| Compound | Space group | Functional | Result | expt. |
|---|---|---|---|---|
| Cd₂SrSi₂ | I4/mmm | PBEsol, fully quasi-harmonic | mean linear thermal expansion at 300 K in the full quasi-harmonic approximation by PBEsol 19.1 10⁻⁶/K | - |
| WO2 | P21 | PBEsol, fully quasi-harmonic | mean linear thermal expansion at 300 K in the full quasi-harmonic approximation by PBEsol 3.5 10⁻⁶/K | WO2 (P21/c): linear thermal expansion coefficient 2.6 10⁻⁶/K (293 K) |
| AgNa₃O₂ | Ibam | PBEsol, fully quasi-harmonic | mean linear thermal expansion at 300 K in the full quasi-harmonic approximation by PBEsol 26.9 10⁻⁶/K | - |
| CaYO₄N | Cmm2 | PBEsol | mean linear thermal expansion at 300 K in the full quasi-harmonic approximation by PBEsol 16.9 10⁻⁶/K; share of the other modes' expansion at 300 K that stiffening modes cancel, by PBEsol 0.0 % | - |
| CdAgTlSe₂ | P2/m | PBEsol | mean linear thermal expansion at 300 K in the full quasi-harmonic approximation by PBEsol 33.5 10⁻⁶/K; share of the other modes' expansion at 300 K that stiffening modes cancel, by PBEsol 3 % | - |
| LaLiB₂O₅ | C222₁ | PBEsol, fully quasi-harmonic | mean linear thermal expansion at 300 K in the full quasi-harmonic approximation by PBEsol 14.3 10⁻⁶/K | - |
| Be2TcN3 | P63/mmc | PBEsol | mean linear thermal expansion at 300 K in the full quasi-harmonic approximation by PBEsol 4.4 10⁻⁶/K; share of the other modes' expansion at 300 K that stiffening modes cancel, by PBEsol 0.0 % | - |
| Hf₃EuLaN₅ | R3m | PBEsol | mean linear thermal expansion at 300 K in the full quasi-harmonic approximation by PBEsol 7.7 10⁻⁶/K; share of the positive part of the expansion at 300 K that modes with a negative Grüneisen parameter cancel, by PBEsol 0.0 % | - |
| Co₃LuB₂ | P6/mmm | PBEsol | mean linear thermal expansion at 300 K in the full quasi-harmonic approximation by PBEsol 7.8 10⁻⁶/K; share of the positive part of the expansion at 300 K that modes with a negative Grüneisen parameter cancel, by PBEsol 1 % | - |